Relaxed structures from a DFT study of O on As's site at the As core of the 30° Shockley partial in AlAs (F-43m)

They can include metastable forms and reference structures, such as a clean host or a free molecule. Learned potentials proposed many of the starting structures, and made any amorphous part.

The defect in the dipole's cell (Al288As287O, charge +1), relaxed in r2SCAN:
576
Lattice="21.4726 -19.6914 0.9582 20.3661 19.6914 -0.876 0 0 16.0645" pbc="T T T"
As 12.518 9.406 -0.374
Al 14.849 10.223 -0.26
Al 28.771 10.274 -0.32
As 17.204 6.128 -0.206
As 24.184 6.14 -0.168
Al 19.528 6.946 -0.171
Al 26.488 6.976 -0.218
As 19.513 9.406 -0.189
As 26.469 9.429 -0.232
Al 21.834 10.228 -0.182
As 14.877 12.695 -0.242
As 21.846 12.686 -0.152
Al 17.214 13.507 -0.165
Al 24.163 13.514 -0.18
As 21.935 2.856 -0.085
Al 24.238 3.684 -0.101
As 17.278 15.972 -0.085
As 24.193 15.964 -0.106
Al 19.619 16.805 -0.057
As 12.783 -0.456 0.046
Al 22.052 0.4 0.036
Al 26.889 -2.88 0.249
Al 12.969 -2.894 0.262
As 29.339 -6.974 0.394
Al 10.708 -6.151 0.417
As 10.686 -3.709 0.385
As 31.691 -3.622 0.404
Al 31.667 -6.118 0.488
As 8.407 -6.975 0.591
Al 6.123 -2.855 0.732
Al 34.046 -2.827 0.811
As 6.251 -0.411 0.838
Al 3.991 0.419 0.907
As 41.271 -0.42 1.039
Al 38.973 0.416 1.096
As 34.183 -0.365 1.163
As 4.277 2.864 1.202
Al 6.672 3.577 1.275
As 6.682 6.07 1.369
Al 34.543 3.778 1.467
As 34.585 6.221 1.501
As 32.235 3.033 1.644
Al 9.009 6.904 1.556
Al 11.347 10.243 1.613
As 9.401 -0.494 1.747
As 11.439 2.814 1.689
As 13.707 6.132 1.714
Al 29.942 7.044 1.669
As 29.935 9.484 1.673
Al 13.746 3.668 1.798
As 20.699 6.13 1.846
As 27.657 6.162 1.781
Al 16.033 6.948 1.791
Al 23.014 6.952 1.84
As 16.023 9.413 1.76
As 22.991 9.408 1.824
Al 18.35 10.228 1.816
Al 25.304 10.234 1.787
As 18.37 12.691 1.844
As 25.302 12.684 1.816
As 18.439 2.857 1.891
As 25.409 2.862 1.912
Al 20.757 3.672 1.911
Al 27.701 3.706 1.86
Al 20.696 13.513 1.864
As 20.75 15.973 1.944
Al 23.076 16.811 1.924
As 16.229 -0.412 2.046
As 30.074 -0.434 1.979
Al 11.617 0.366 2.044
Al 18.55 0.403 2.032
Al 25.532 0.406 2.045
As 23.237 -0.427 2.054
As 18.766 -16.815 2.188
Al 21.093 -15.989 2.156
As 21.15 -13.529 2.24
Al 21.136 -6.151 2.248
As 21.071 -3.694 2.177
Al 16.409 -2.863 2.189
Al 23.385 -2.883 2.191
Al 16.534 -12.674 2.298
Al 23.481 -12.72 2.252
As 23.495 -10.256 2.281
As 16.531 -10.224 2.319
Al 25.827 -9.455 2.329
Al 18.848 -9.416 2.278
As 18.82 -6.961 2.258
As 25.812 -6.989 2.301
Al 14.168 -6.139 2.33
As 14.114 -3.689 2.28
As 28.091 -3.703 2.288
Al 30.407 -2.85 2.333
Al 32.204 0.68 2.301
Al 11.878 -9.382 2.438
As 11.849 -6.926 2.442
Al 28.136 -6.168 2.376
Al 9.512 -2.84 2.375
As 30.499 -10.3 2.473
As 32.842 -6.961 2.522
Al 7.242 -6.179 2.618
Al 35.184 -6.168 2.715
As 7.253 -3.743 2.684
As 35.244 -3.698 2.793
Al 37.603 -2.886 2.889
As 2.88 -0.418 2.94
Al 7.465 0.389 2.878
Al 0.585 0.415 2.999
As 37.815 -0.427 3.083
Al 35.524 0.394 3.157
As 7.806 2.814 3.337
As 35.67 2.871 3.42
Al 33.428 7.037 3.523
Al 10.175 3.576 3.621
As 10.181 6.066 3.601
As 12.515 9.409 3.645
Al 31.135 3.847 3.686
As 31.103 6.275 3.663
Al 12.507 6.928 3.698
Al 28.774 10.265 3.701
As 14.941 2.854 3.837
As 28.887 2.869 3.846
As 17.209 6.133 3.814
As 24.186 6.137 3.847
Al 19.531 6.949 3.848
Al 26.491 6.971 3.794
As 19.513 9.409 3.828
As 26.469 9.423 3.784
Al 14.848 10.225 3.757
Al 21.833 10.229 3.835
As 14.874 12.695 3.775
Al 24.161 13.513 3.838
As 21.938 2.855 3.929
Al 17.264 3.673 3.887
Al 24.241 3.681 3.911
As 21.843 12.689 3.866
Al 17.21 13.507 3.854
As 17.268 15.971 3.938
As 24.204 15.973 3.916
As 19.765 -0.418 4.039
Al 22.069 0.4 4.046
Al 28.986 0.396 4.021
Al 19.605 16.804 3.964
As 12.724 -0.422 4.148
As 26.692 -0.425 4.077
Al 15.052 0.402 4.056
As 22.24 -16.815 4.155
Al 17.615 -15.982 4.21
Al 24.581 -15.996 4.167
As 17.595 -3.689 4.193
As 24.572 -3.705 4.219
Al 19.9 -2.872 4.173
As 17.675 -13.521 4.287
As 24.64 -13.534 4.261
Al 19.996 -12.703 4.254
Al 26.985 -12.749 4.32
As 27.005 -10.272 4.345
As 20.005 -10.242 4.283
Al 15.374 -9.41 4.337
Al 22.329 -9.432 4.285
As 15.346 -6.962 4.32
As 22.307 -6.971 4.264
Al 24.632 -6.166 4.294
Al 17.656 -6.143 4.264
Al 12.932 -2.869 4.281
Al 26.888 -2.878 4.26
As 13.058 -10.214 4.412
As 29.347 -6.961 4.404
As 31.707 -3.595 4.394
Al 29.335 -9.446 4.455
Al 10.678 -6.104 4.463
Al 31.674 -6.096 4.493
As 10.616 -3.627 4.451
As 8.394 -6.983 4.608
Al 6.16 -2.901 4.731
Al 34.09 -2.861 4.803
As 6.358 -0.441 4.908
Al 32.292 0.68 4.902
Al 4.056 0.413 4.966
As 41.244 -0.423 5.069
Al 38.958 0.419 5.12
As 34.434 -0.439 5.2
As 4.257 2.872 5.223
Al 6.607 3.682 5.303
Al 34.579 3.789 5.448
As 6.662 6.144 5.398
As 34.596 6.232 5.51
Al 9.007 6.924 5.571
Al 11.347 10.254 5.628
As 11.393 2.787 5.713
As 32.293 3.013 5.659
As 13.693 6.116 5.732
Al 29.942 7.033 5.686
As 29.936 9.469 5.696
Al 13.732 3.648 5.812
Al 27.704 3.699 5.833
As 27.656 6.154 5.795
Al 16.025 6.941 5.807
As 16.017 9.407 5.778
As 22.989 9.406 5.84
Al 18.346 10.223 5.833
Al 25.301 10.224 5.801
As 25.292 12.673 5.835
As 18.458 2.861 5.909
As 25.411 2.859 5.925
Al 20.769 3.677 5.926
As 20.705 6.133 5.862
Al 23.017 6.951 5.853
As 18.365 12.686 5.862
Al 20.69 13.509 5.882
Al 23.063 16.809 5.94
As 16.315 -0.42 6.034
As 30.303 -0.356 6.025
Al 18.609 0.406 6.034
As 20.741 15.97 5.961
As 23.235 -0.426 6.081
Al 25.534 0.404 6.064
As 18.761 -16.811 6.199
Al 21.087 -15.983 6.17
As 21.074 -3.692 6.197
Al 16.43 -2.873 6.192
Al 23.389 -2.882 6.208
Al 11.643 0.379 6.236
As 21.151 -13.523 6.254
Al 16.545 -12.67 6.308
Al 23.479 -12.707 6.269
As 16.535 -10.22 6.338
As 23.499 -10.245 6.297
Al 18.852 -9.413 6.296
Al 25.832 -9.444 6.343
As 18.82 -6.958 6.277
As 25.825 -6.974 6.315
Al 14.18 -6.161 6.331
Al 21.138 -6.15 6.266
As 14.135 -3.71 6.256
As 28.124 -3.676 6.293
Al 30.446 -2.806 6.326
Al 11.89 -9.429 6.43
As 11.875 -6.99 6.415
Al 28.152 -6.149 6.386
As 30.499 -10.285 6.489
As 32.841 -6.951 6.534
Al 7.235 -6.211 6.641
Al 9.533 -3.004 6.597
Al 35.188 -6.178 6.738
As 7.229 -3.771 6.726
As 35.248 -3.709 6.819
Al 37.604 -2.886 6.917
As 2.848 -0.417 6.947
Al 0.563 0.42 7.009
Al 7.346 0.435 7.006
As 37.834 -0.425 7.141
As 9.527 -0.603 7.235
Al 35.569 0.456 7.179
As 7.776 2.855 7.327
As 35.693 2.908 7.431
Al 33.432 7.04 7.534
Al 10.164 3.595 7.648
Al 31.114 3.801 7.648
As 10.174 6.079 7.616
As 31.117 6.236 7.675
Al 12.505 6.932 7.714
As 12.514 9.413 7.659
Al 28.767 10.242 7.72
As 14.961 2.856 7.845
As 17.213 6.141 7.829
Al 26.486 6.961 7.806
As 19.512 9.41 7.845
As 26.462 9.41 7.8
Al 14.85 10.222 7.778
As 14.878 12.693 7.798
As 21.937 2.854 7.948
As 28.863 2.897 7.858
Al 17.276 3.684 7.896
Al 24.24 3.68 7.923
As 24.181 6.134 7.865
Al 19.535 6.952 7.862
Al 21.831 10.227 7.852
As 21.836 12.684 7.884
Al 17.215 13.506 7.875
Al 24.151 13.504 7.856
As 24.173 15.958 7.932
Al 29.04 0.452 7.974
As 17.279 15.972 7.961
Al 19.621 16.806 7.993
As 12.986 -0.465 8.122
As 19.753 -0.416 8.08
As 26.753 -0.418 8.078
Al 15.227 0.411 8.054
Al 22.062 0.399 8.073
As 22.226 -16.811 8.173
Al 17.646 -15.97 8.231
Al 24.563 -15.988 8.191
As 17.591 -3.687 8.215
As 24.588 -3.698 8.234
Al 19.898 -2.871 8.192
As 17.684 -13.512 8.304
As 24.633 -13.527 8.279
Al 20.007 -12.698 8.274
As 20.012 -10.239 8.301
Al 22.337 -9.429 8.305
As 15.339 -6.961 8.342
As 22.316 -6.967 8.281
Al 24.642 -6.163 8.311
Al 17.652 -6.143 8.284
Al 13.013 -2.924 8.283
Al 26.909 -2.877 8.266
Al 26.97 -12.725 8.359
As 26.999 -10.255 8.372
As 13.046 -10.204 8.445
Al 15.369 -9.411 8.354
As 29.342 -6.962 8.422
As 31.69 -3.611 8.408
Al 29.334 -9.446 8.476
Al 10.743 -6.297 8.477
Al 31.67 -6.112 8.512
As 10.777 -3.892 8.466
As 8.403 -7.014 8.624
Al 6.109 -2.903 8.75
Al 34.055 -2.899 8.811
As 6.155 -0.438 8.939
Al 3.92 0.433 9.012
As 34.328 -0.425 9.134
As 41.288 -0.422 9.121
Al 38.994 0.419 9.161
As 4.238 2.879 9.241
Al 6.601 3.668 9.329
As 6.658 6.131 9.422
Al 34.608 3.796 9.462
As 34.592 6.231 9.525
Al 32.259 0.673 9.557
Al 9.004 6.911 9.598
Al 11.346 10.243 9.648
As 11.434 2.808 9.704
As 32.281 3.05 9.674
As 13.704 6.131 9.743
Al 29.949 7.022 9.698
As 29.939 9.463 9.717
As 9.592 -0.616 9.763
Al 13.751 3.668 9.816
As 27.657 6.163 9.813
Al 16.032 6.948 9.823
As 16.022 9.412 9.798
Al 25.304 10.23 9.816
As 25.303 12.681 9.845
As 18.446 2.859 9.929
As 25.408 2.861 9.94
Al 20.761 3.677 9.943
Al 27.69 3.713 9.859
As 20.7 6.133 9.88
Al 23.014 6.954 9.87
As 22.991 9.409 9.856
Al 18.351 10.227 9.852
As 18.372 12.69 9.884
Al 20.7 13.512 9.905
As 20.758 15.973 9.988
Al 23.087 16.812 9.976
As 16.285 -0.417 10.126
As 23.259 -0.424 10.088
As 30.192 -0.407 10.081
Al 11.782 0.385 10.053
Al 18.588 0.406 10.086
Al 25.561 0.408 10.066
As 18.772 -16.81 10.228
Al 21.099 -15.986 10.204
As 21.08 -3.69 10.211
Al 16.438 -2.871 10.225
Al 23.396 -2.881 10.222
As 21.154 -13.525 10.279
Al 16.548 -12.67 10.324
Al 23.484 -12.715 10.299
As 23.5 -10.251 10.32
Al 18.853 -9.414 10.31
As 18.824 -6.958 10.291
As 25.821 -6.979 10.34
Al 21.142 -6.148 10.281
As 14.149 -3.713 10.304
As 28.115 -3.684 10.316
As 16.534 -10.221 10.353
Al 25.832 -9.45 10.377
Al 14.181 -6.164 10.364
Al 28.148 -6.159 10.408
Al 9.571 -3.008 10.392
Al 30.449 -2.875 10.369
As 30.497 -10.294 10.509
Al 11.89 -9.423 10.489
As 11.873 -6.978 10.52
As 32.838 -6.96 10.553
Al 7.245 -6.193 10.642
As 7.263 -3.754 10.702
Al 35.182 -6.177 10.755
As 35.232 -3.699 10.834
Al 7.512 0.361 10.848
Al 37.593 -2.893 10.929
As 2.905 -0.422 11.06
As 37.768 -0.423 11.131
Al 0.603 0.413 11.084
Al 35.505 0.473 11.182
As 7.822 2.79 11.304
As 35.678 2.915 11.458
As 10.182 6.046 11.631
Al 33.44 7.022 11.562
Al 10.178 3.551 11.661
Al 31.084 3.806 11.708
As 31.117 6.235 11.695
Al 12.503 6.913 11.733
As 12.512 9.398 11.678
Al 28.776 10.278 11.735
As 17.204 6.126 11.846
Al 26.488 6.982 11.825
As 26.472 9.435 11.817
Al 14.843 10.22 11.795
As 14.869 12.695 11.816
As 14.924 2.843 11.864
As 28.841 2.898 11.882
Al 17.254 3.667 11.919
Al 24.237 3.689 11.939
As 24.186 6.144 11.878
Al 19.528 6.948 11.881
As 19.517 9.408 11.862
Al 21.839 10.234 11.87
As 21.862 12.694 11.901
Al 17.206 13.504 11.89
Al 24.183 13.527 11.873
As 24.253 15.985 11.946
As 21.937 2.858 11.96
As 17.263 15.971 11.976
Al 19.603 16.8 12.003
As 19.776 -0.419 12.092
As 26.722 -0.426 12.105
Al 15.041 0.396 12.102
Al 22.075 0.403 12.078
Al 28.989 0.461 12.062
As 22.246 -16.816 12.205
Al 24.59 -16.006 12.234
As 17.601 -3.693 12.237
Al 19.905 -2.874 12.21
As 12.704 -0.443 12.194
Al 17.641 -15.968 12.251
As 17.676 -13.511 12.324
As 24.641 -13.543 12.311
Al 20 -12.697 12.292
As 20.006 -10.238 12.318
Al 22.331 -9.429 12.322
As 22.31 -6.967 12.299
Al 24.636 -6.163 12.331
Al 17.659 -6.147 12.301
As 24.581 -3.699 12.254
Al 12.962 -2.883 12.283
Al 26.902 -2.884 12.294
Al 26.987 -12.766 12.404
As 27.004 -10.285 12.4
Al 15.375 -9.415 12.374
As 15.35 -6.966 12.363
As 29.338 -6.969 12.442
As 31.686 -3.625 12.446
As 13.062 -10.232 12.469
Al 29.331 -9.455 12.496
Al 10.683 -6.102 12.516
Al 31.668 -6.127 12.535
As 10.646 -3.614 12.502
As 8.398 -6.963 12.645
Al 34.05 -2.893 12.841
Al 6.213 -2.85 12.76
As 6.624 -0.435 13.023
Al 4.244 0.374 13.039
As 41.206 -0.425 13.115
As 34.299 -0.414 13.163
Al 38.919 0.424 13.17
As 4.314 2.84 13.263
Al 6.697 3.544 13.378
Al 34.597 3.793 13.507
As 6.695 6.045 13.452
As 34.588 6.228 13.558
Al 9.013 6.902 13.607
Al 32.244 0.675 13.701
As 11.318 2.643 13.748
As 32.267 3.054 13.712
Al 29.942 7.033 13.717
As 29.937 9.473 13.722
Al 11.346 10.24 13.663
Al 13.671 3.564 13.842
As 13.666 6.056 13.761
As 27.651 6.17 13.827
Al 16.001 6.909 13.838
As 16.008 9.384 13.81
Al 25.323 10.264 13.835
As 18.45 2.86 13.941
Al 27.674 3.722 13.893
As 20.709 6.138 13.894
Al 23.023 6.966 13.887
As 23.009 9.425 13.872
Al 18.339 10.212 13.864
As 18.367 12.678 13.892
As 25.345 12.727 13.867
Al 20.695 13.505 13.912
As 25.394 2.862 13.954
Al 20.765 3.68 13.958
As 20.757 15.966 13.987
Al 23.086 16.805 13.964
As 16.28 -0.421 14.085
As 23.228 -0.427 14.105
As 30.166 -0.418 14.107
Al 18.584 0.406 14.074
Al 25.519 0.408 14.087
As 18.757 -16.811 14.246
Al 21.089 -15.986 14.216
As 21.073 -3.694 14.233
Al 16.417 -2.874 14.229
Al 23.387 -2.883 14.241
Al 11.305 0.144 14.194
As 21.146 -13.526 14.292
Al 16.542 -12.671 14.349
Al 23.477 -12.713 14.311
As 23.495 -10.251 14.333
Al 18.85 -9.414 14.331
As 18.819 -6.959 14.314
Al 21.137 -6.151 14.301
As 14.12 -3.696 14.301
As 28.107 -3.69 14.34
As 16.531 -10.222 14.377
Al 25.829 -9.452 14.388
As 25.817 -6.982 14.354
Al 28.144 -6.164 14.428
Al 14.178 -6.145 14.368
Al 30.44 -2.883 14.407
As 30.499 -10.302 14.522
Al 11.886 -9.41 14.476
As 11.87 -6.963 14.472
Al 9.599 -2.61 14.533
O 9.681 -0.739 14.487
As 32.837 -6.963 14.574
Al 7.292 -6.102 14.679
Al 35.177 -6.164 14.774
As 7.337 -3.628 14.763
As 35.22 -3.685 14.865
Al 37.584 -2.886 14.948
As 2.88 -0.425 14.939
Al 0.589 0.418 15.017
As 37.735 -0.418 15.16
Al 8.115 0.088 15.258
Al 35.452 0.457 15.278
As 7.926 2.643 15.386
As 35.665 2.905 15.493
As 10.193 6.074 15.644
Al 33.424 7.043 15.587
Al 10.195 3.594 15.693
As 31.105 6.249 15.708
Al 12.514 6.925 15.744
Al 31.076 3.817 15.753
As 14.93 2.845 15.877
As 28.831 2.896 15.891
Al 17.254 3.669 15.926
As 19.742 -0.417 16.107
As 26.679 -0.426 16.103
Al 15.075 0.395 16.054
Al 28.943 0.451 16.069
As 22.25 -16.816 16.203
Al 24.599 -16.008 16.219
Al 19.888 -2.871 16.225
Al 17.624 -15.975 16.272
As 17.673 -13.517 16.342
As 24.644 -13.544 16.308
Al 19.996 -12.702 16.308
As 20.006 -10.243 16.334
Al 22.329 -9.433 16.337
As 22.308 -6.973 16.314
Al 24.632 -6.167 16.345
Al 17.647 -6.14 16.319
As 17.579 -3.685 16.251
As 24.573 -3.705 16.268
Al 26.991 -12.765 16.386
As 27.004 -10.287 16.401
Al 15.364 -9.403 16.391
As 15.333 -6.951 16.379
As 13.044 -10.2 16.48
Al 29.332 -9.458 16.507
